Calculated properties

crystal; space group; system; method; result; expt.
B2 NiAl; Pm-3m; -; DFT (PBEsol); "speed of sound (shear waves, polycrystal) 3.613 km/s; Debye characteristic temperature from elastic data 528.8 K"; -
Hf₃NbB₈; P6/mmm, No. 191; -; DFT (PBEsol); "speed of sound (shear waves, polycrystal) 4.846 km/s; Debye characteristic temperature from elastic data 747.2 K"; -
Li8Se3S; Pm-3m; -; DFT (PBE); "speed of sound (shear waves, polycrystal) 3.277 km/s; Debye characteristic temperature from elastic data 414.7 K"; -
La₄O₄SeS; C2/m, No. 12; -; DFT (PBEsol); "speed of sound (shear waves, polycrystal) 2.904 km/s; Debye characteristic temperature from elastic data 357.1 K; directionally averaged hole effective mass (harmonic mean) 1.122 m0"; -
ordered In₀.₅Ga₀.₅P; P3m1, No. 156; +3.6% uniaxial strain along [0001]; DFT (PBEsol); "speed of sound (shear waves, polycrystal) 2.983 km/s; Debye characteristic temperature from elastic data 345.9 K"; -
ordered LiZnAs₀.₂₅P₀.₇₅; P4̄3m, No. 215; -; PET-OMAD-S (machine-learned potential); "speed of sound (shear waves, polycrystal) 3.509 km/s; Debye characteristic temperature from elastic data 461.1 K"; -
ordered LiI₀.₇₅Br₀.₂₅; Pm3̄m, No. 221; -; DFT (PBEsol); "speed of sound (shear waves, polycrystal) 1.932 km/s; Debye characteristic temperature from elastic data 219.7 K"; -
Ca4Se3O; Pm-3m; -; DFT (PBEsol); "speed of sound (shear waves, polycrystal) 3.233 km/s; Debye characteristic temperature from elastic data 374.8 K"; -
ordered YSb₀.₂₅P₀.₇₅; Pm3̄m, No. 221; -; DFT (PBEsol); "speed of sound (shear waves, polycrystal) 3.288 km/s; Debye characteristic temperature from elastic data 377.4 K"; -
ordered Sc₀.₇₅Al₀.₂₅N; I4/mmm, No. 139; +0.5% biaxial strain in the (001) plane; DFT (PBEsol); "speed of sound (shear waves, polycrystal) 6.175 km/s; Debye characteristic temperature from elastic data 923.0 K"; -
AlBPSb; P3m1, No. 156; -; DFT (PBEsol); "speed of sound (shear waves, polycrystal) 3.765 km/s; Debye characteristic temperature from elastic data 463.0 K"; -
ordered NaMg₀.₇₅Zn₀.₂₅As; I4̄2m, No. 121; -; PET-OMAD-S (machine-learned potential); "speed of sound (shear waves, polycrystal) 2.435 km/s; Debye characteristic temperature from elastic data 287.3 K"; -
BaPbMo₂O₈; I4̄, No. 82; -; PET-OMAD-S (machine-learned potential); "speed of sound (shear waves, polycrystal) 1.891 km/s; Debye characteristic temperature from elastic data 253.5 K"; -
Al₃Ag; Pm3̄m, No. 221; -; PET-OMAD-S (machine-learned potential); "speed of sound (shear waves, polycrystal) 2.629 km/s; Debye characteristic temperature from elastic data 346.2 K"; -
MgGeN2; R-3m; -0.8% uniaxial strain along [0001]; DFT (PBEsol); "speed of sound (shear waves, polycrystal) 5.315 km/s; Debye characteristic temperature from elastic data 827.1 K"; -
CdHg3S4; Cm; -; PET-OMAD-S (machine-learned potential); "speed of sound (shear waves, polycrystal) 1.418 km/s; Debye characteristic temperature from elastic data 162.9 K"; -
ordered Sc₀.₅Al₀.₅N; P4̄m2, No. 115; -1.6% biaxial strain in the (001) plane; DFT (PBEsol); "speed of sound (shear waves, polycrystal) 3.937 km/s; Debye characteristic temperature from elastic data 575.0 K"; -
Ta₂NbB₆; R3̄m, No. 166; -; PET-OMAD-S (machine-learned potential); "speed of sound (shear waves, polycrystal) 4.196 km/s; Debye characteristic temperature from elastic data 662.6 K"; -
VPd2; Immm; -; DFT (PBEsol); "speed of sound (shear waves, polycrystal) 2.956 km/s; Debye characteristic temperature from elastic data 410.2 K"; -
Li₂AlZn; F4̄3m, No. 216; 1 + 1 superlattice; DFT (PBE); "speed of sound (shear waves, polycrystal) 3.727 km/s; Debye characteristic temperature from elastic data 495.3 K"; -
ScGaN2; R-3m; +0.5% biaxial strain in the (0001) plane; DFT (PBEsol); "speed of sound (shear waves, polycrystal) 4.203 km/s; Debye characteristic temperature from elastic data 641.0 K"; -
hexagonal diamond Si; P63/mmc; -; PET-OMAD-S (machine-learned potential); "speed of sound (shear waves, polycrystal) 4.625 km/s; Debye characteristic temperature from elastic data 563.3 K"; Si (Fd-3m): transverse speed of sound = 5.34 km/s, Debye temperature = 647 K (calorimetric, low-temperature limit, T to 0 K)
ordered Sr₁.₅Ca₀.₅ZnN₂; Amm2, No. 38; -; DFT (PBEsol); "speed of sound (shear waves, polycrystal) 2.925 km/s; Debye characteristic temperature from elastic data 370.4 K"; -
Na₈S₃O; Pm3̄m, No. 221; -; DFT (PBE); "speed of sound (shear waves, polycrystal) 2.914 km/s; Debye characteristic temperature from elastic data 348.4 K"; -